Calculated properties

Formula & Space group & Method & Heat of formation [eV atom⁻¹] \\
\hline
Mo4GeC2As & P-6m2 & MACE-MPA-0 (machine-learned potential) & -0.15 \\
Ca2SrAs2 & P-3m1 & GGA-PBEsol & -1.17 \\